Within r²SCAN+rVV10, NiPtS4 (space group P2/m, No. 10) is found to have a calculated band gap of 0.00 eV.

CaAs2O6 (space group C2/c, No. 15) was studied in DFT-r2SCAN, where its calculated band gap equals 3.71 eV.

Within DFT-HSE06, Ca3P2 (calcium phosphide) (space group C2/m, No. 12) is found to have a calculated band gap of 2.42 eV.

CuCoF7 (space group Imma) was studied in DFT-HSE06, where its calculated band gap equals 2.41 eV.